Calculated properties

SCAN+rVV10 gives V2Ag2MgBaO8 (P-3) an E_form of -2.44 eV/atom. DFT (r2SCAN) gives CdHg2Zn2Te5 (R3m) (remark: without LO-TO splitting) an ω_max(Γ) of 186 cm-1. SevenNet-0 (machine-learned potential) predicts that InZrSeS (R3m) (remark: without LO-TO splitting) has an ω_max(Γ) of 249 cm-1. GAM predicts that Co2AlSi (P4/mmm) (remark: without LO-TO splitting) has an ω_max(Γ) of 428 cm-1. hybrid DFT (HSE06) predicts that BiSnInPd3 (R3) (keeping the Au3InSnBi lattice) has a DOS within ~0.2 eV of EF of 0.341 states/eV per atom. DFT (r2SCAN) predicts that AgPdN2 (R-3m) has a basal-plane ρλ of 9.384 10⁻¹⁶ Ω m² and a (ρλ)_c of 10.61 10⁻¹⁶ Ω m². PET-MAD-S 1.6 (machine-learned potential) predicts that InSc2LuN4 (P4/mmm) has an E_form of -1.61 eV/atom. DFT (r2SCAN) predicts that CoPb2 (I4/mcm) (on the lattice of CoSn2) has a DOS within ~0.2 eV of EF of 0.540 states/eV per atom. DFT (r2SCAN) predicts that Na3AsS4 (Pmn21) has a density ρ of 2.089 g cm⁻³, a mean nearest-neighbor separation of 2.372 Å, a lattice parameter along the a axis of 8.603 Å, a cell parameter along the b axis of 7.406 Å, a length of lattice vector c of 6.789 Å and a mean bond length between the Na site and its 4 nearest neighbours of 2.775 Å. DFT (r2SCAN) gives CuMoV2 (P4/nmm) a ρab (phonon-limited, 300 K) of 20.50 μΩ-cm, a phonon-limited electrical resistivity ρc at room temperature of 34.69 μΩ-cm, a dimensionless electron–phonon coupling λel-ph of 0.353 and an electronic MFP λe (T = 300 K) of 7.341 nm. hybrid DFT (HSE06) gives Al2GaPtCa (I4mm) a bulk modulus B0 of 84 GPa. rev-vdW-DF2 gives Pd3Ti2 (C2/m) a DOS within ~0.2 eV of EF of 1.064 states/eV per atom.